Simulation summary

[HSE06 hybrid DFT] BaCoNbO₅ (C2/c): calculated energy gap = 2.66 eV
[HSE06 hybrid DFT] NiRhP (P-62m): calculated energy gap = 0.00 eV
[r2SCAN meta-GGA] Ti₁₂CoAl₃ (P4/mmm): calculated energy gap = 0.00 eV
[r2SCAN+rVV10] NaLa₂AgSe₄ (P2/m): calculated energy gap = 2.01 eV